Calculated properties

Calculations on hexagonal LuPdAs in P-62m, hexagonal with r2SCAN meta-GGA yield a localized surface plasmon resonance quality factor −ε1/ε2 at 633 nm of 0.00, an optical reflectivity at a wavelength of 633 nm of 48 %, a visible light transmittance of a film 10 nm thick of 28 %, an absolute reflectance anisotropy between polarizations at 633 nm of 2 points, an average interband ε2 from 800 to 2500 nm of 10.5 and a mean absorption cross section per unit volume of a small sphere in water at wavelengths from 700 to 1350 nm of 3.0 μm² per μm³.
Calculations on orthorhombic Ba2Pd2Ge in Fdd2, orthorhombic with r2SCAN meta-GGA yield a localized surface plasmon resonance quality factor −ε1/ε2 at 633 nm of 0.28, an optical reflectivity at a wavelength of 633 nm of 57 %, a visible light transmittance of a film 10 nm thick of 36 %, an absolute reflectance anisotropy between polarizations at 633 nm of 16 points, an average interband ε2 from 800 to 2500 nm of 27.9 and a mean absorption cross section per unit volume of a small sphere in water at wavelengths from 700 to 1350 nm of 4.1 μm² per μm³.